{"compound": "ordered GaTeCl₀.₅I₀.₅", "space_group": "P2/m", "system": "2D slab, 3-layer stack", "method": "PBE+D3(BJ)", "cleaving energy [J m⁻²]": 0.26}
{"compound": "NbFeSe₄", "space_group": "Cm", "system": "2D slab, 2-layer stack", "method": "r2SCAN+rVV10", "remark": "doubtful: it includes the strain energy of another functional's geometry", "cleaving energy [J m⁻²]": 0.35}
{"compound": "InGaTe2", "space_group": "P63mc", "system": "sheet, 2 layers", "method": "PET-OMat-S+D3(BJ) (machine-learned potential)", "cleaving energy [J m⁻²]": 0.32}
{"compound": "ordered Hf₀.₅Zr₀.₅S₁.₅Te₀.₅", "space_group": "Cm", "system": "2D slab, 5-layer stack", "method": "r2SCAN+D3(BJ)", "cleaving energy [J m⁻²]": 0.33}